{"formula": "ZnMnTi2O6", "sg": "R3", "case": "(10-14) surface", "xc": "r2SCAN+U", "surface energy per unit area [J/m²]": 1.28}
{"formula": "AlGe", "sg": "Pbca", "xc": "r2SCAN meta-GGA", "formation energy [eV/atom]": 0.06}
{"formula": "AlZnNOF₆", "sg": "C2/m", "case": "(001)-oriented surface", "xc": "r2SCAN+rVV10", "surface energy per unit area [J/m²]": 0.52}
{"formula": "AlMgLiF₆", "sg": "P312", "xc": "r2SCAN meta-GGA", "electronic contribution to the dielectric constant from r2SCAN": 1.98}